* Mg8Se2S13 (space group P1), temperature: 300: Boltzmann equation in PET-MAD, on a structure that the potential relaxed and DFT didn't share of the lattice thermal conductivity that is tunnelling between modes at 300 K by the Boltzmann equation in a learned potential 56.64 %, share of the heat-carrying phonons' scattering that is by four-phonon collisions at 300 K by the Boltzmann equation in a learned potential 12.0 %, free path beyond which half of the heat is carried at 300 K by the Boltzmann equation in a learned potential 2.1 nm, lattice thermal conductivity along a at 300 K by the Boltzmann equation in a learned potential 0.95 W/(m K), lattice thermal conductivity along b at 300 K by the Boltzmann equation in a learned potential 0.95 W/(m K), lattice thermal conductivity along c at 300 K by the Boltzmann equation in a learned potential 0.93 W/(m K)
* cubic BaIrLaLiO6 (space group #216): a learned potential, harmonic, on a structure that the potential relaxed and DFT didn't lowest optical phonon at Γ (negative if imaginary) by a learned potential -164 cm⁻¹, highest phonon at Γ without the LO shift by a learned potential 760 cm⁻¹, lowest phonon among the waves that double the cell (negative if imaginary) by a learned potential -116 cm⁻¹, most imaginary phonon (negative, or 0 if there is none) by a learned potential -164 cm⁻¹, top of the phonon spectrum by a learned potential 760 cm⁻¹
* monoclinic O8Sn3Zr (space group #10): HSE calculated band gap 3.39 eV
* orthorhombic Al3LiSb2Sn (space group #44): HSEsol net moment 0.00 μB per atom
* orthorhombic AlInP2 (space group #24), bands: hse06, direction: fastest, kelvin: 300, field: 100, length: 50: ensemble Monte Carlo (on r2SCAN's valleys corrected by HSE06) maximum drift velocity of electrons 1.05 10⁷ cm/s, field at which electrons reach 90% of their maximum velocity 31 kV/cm, fall of the electrons' velocity between the field of its maximum and twice that field 9 %, drift velocity of electrons at 100 kV/cm 0.96 10⁷ cm/s, mean energy of electrons at 100 kV/cm 0.198 eV, mean velocity of electrons over their first 50 nm at 100 kV/cm 1.26 10⁷ cm/s
* monoclinic Be2O8Si3 (space group #5): r²SCAN energy of formation -2.97 eV per atom
* rhombohedral GaO12Sc3Zr3 (space group #146), temperature: 300: HSE lattice thermal conductivity in its best direction at 300 K by the Boltzmann equation in HSE06 4.16 W/(m K), mean lattice thermal conductivity with one isotope of each element at 300 K by the Boltzmann equation in HSE06 3.59 W/(m K), share of the heat-carrying phonons' scattering that is by four-phonon collisions at 300 K by the Boltzmann equation in HSE06 17.0 %, free path beyond which half of the heat is carried at 300 K by the Boltzmann equation in HSE06 28.4 nm, lattice thermal conductivity along a at 300 K by the Boltzmann equation in HSE06 3.29 W/(m K), lattice thermal conductivity along b at 300 K by the Boltzmann equation in HSE06 3.29 W/(m K)
* TiV2O7 (space group C2): r2SCAN+U calculated band gap 2.10 eV
* trigonal Mg14N3Sc2 (space group #164): GGA-PBEsol net moment 0.00 μB per atom
* BaIn4Se7 (space group Pc), temperature: 300: Boltzmann equation in the hybrid HSE06 mean lattice thermal conductivity at 300 K by the Boltzmann equation in HSE06 0.36 W/(m K), lattice thermal conductivity in its worst direction at 300 K by the Boltzmann equation in HSE06 0.33 W/(m K), ratio of the best direction's lattice thermal conductivity to the worst's at 300 K by the Boltzmann equation in HSE06 1.26, mean width of the phonons, as a share of their frequency, at 300 K by the Boltzmann equation in HSE06 3.32 %, share of the lattice thermal conductivity that is tunnelling between modes at 300 K by the Boltzmann equation in HSE06 32.47 %
* monoclinic CaFLaO3 (space group #8): r²SCAN volume 14.8 Å³ per atom
* tetragonal Si3Tc5 (104) surface (space group #123): r²SCAN work function 4.78 eV
* orthorhombic IrLa3O7 (space group #63): an independent-particle absorption spectrum (r2SCAN, shifted to HSE06's gap) photon energy at which absorption reaches 1 per μm 1.40 eV, long-wave birefringence by independent particles 0.116, long-wave refractive index by independent particles 2.38, electronic permittivity by independent particles 5.67, limiting solar efficiency of a film 50 nm thick 10.2 %, calculated height of the onset of absorption above the band gap 0.02 eV
* rhombohedral Ba2NiO6Te (space group #166): r2SCAN+U density 6.61 g/cm³, energy above competing phases -36 meV/atom
* CrTiNbO6 (space group P-421m), (100) surface: r2SCAN+U surface energy 1.18 J/m²
* triclinic O8SnV3 (space group #1): r2SCAN+U shear modulus 99 GPa, Young's modulus 257 GPa
* trigonal C2Mo2Ti (0001) surface (space group #164): r²SCAN surface energy 2.81 J/m²
* Hf2Ti3GeO12 (space group Cmm2): r²SCAN lattice thermal conductivity along a at 300 K by the Boltzmann equation in r2SCAN 3.15 W/(m K), lattice thermal conductivity along b at 300 K by the Boltzmann equation in r2SCAN 3.81 W/(m K), lattice thermal conductivity along c at 300 K by the Boltzmann equation in r2SCAN 3.07 W/(m K), free path beyond which half of the heat is carried at 300 K by the Boltzmann equation in r2SCAN 7.4 nm, mean lattice thermal conductivity with one isotope of each element at 300 K by the Boltzmann equation in r2SCAN 3.35 W/(m K), share of the heat-carrying phonons' scattering that is by four-phonon collisions at 300 K by the Boltzmann equation in r2SCAN 18.0 %
* hexagonal KNbS2 (space group #194): G₀W₀@r2SCAN, with spin-orbit coupling where it matters, averaged at 300 K, over all directions mean electron mass by G0W0 0.51 mₑ
* CaCuO2 (space group P4/mmm): Boltzmann equation in r2SCAN+U share of the lattice thermal conductivity that is tunnelling between modes at 300 K by the Boltzmann equation in r2SCAN+U 4.00 %, mean width of the phonons, as a share of their frequency, at 300 K by the Boltzmann equation in r2SCAN+U 3.10 %
* orthorhombic BiCs3Te3 (space group #62): r2SCAN+rVV10 shear modulus 4 GPa, Young's modulus 11 GPa
* tetragonal CuMgSb (110) surface (space group #120): r2SCAN+rVV10 surface energy 0.78 J/m²
* Rb2ErGaF6 (space group Fm-3m): r2SCAN+rVV10 energy of formation -3.28 eV per atom
* BaIn2P2 (space group R-3m): G₀W₀@r2SCAN complexity factor of the holes by G0W0 1.6, hole mass by G0W0, in the lightest direction 0.08 mₑ, hole mass by G0W0, in the heaviest direction 0.45 mₑ, assured complexity factor of the holes by G0W0 1.6, assured density-of-states mass of the holes by G0W0 0.24 mₑ